CsPd2Te3 [R-3m] was studied in r²SCAN, where its net magnetization equals 0.0 μB/atom.

Within r²SCANh, LiCa3GdPd11O16 [Cm] (remark: the magnetic order is undecided) is found to have a net magnetization of 0.2 μB/atom.

Ag4Mg8ZnAl3Te16 [P1] was studied in r²SCAN, where its net magnetization equals 0.0 μB/atom.

Cu9Nb8O24 [C2/m] was studied in r²SCAN (remark: the magnetic order is undecided), where its net magnetization equals 0.0 μB/atom.

Within HSE, Tl2AgAlF6 [Fm-3m] is found to have a net magnetization of 0.0 μB/atom.

Within r²SCAN, TiRuIrGa [F-43m] is found to have a net magnetization of 0.0 μB/atom.

In6WO12 [R-3] was studied in r²SCAN, where its net magnetization equals 0.0 μB/atom.

Within r²SCAN+rVV10, Pt2BiSb [Pbcm] is found to have a net magnetization of 0.0 μB/atom.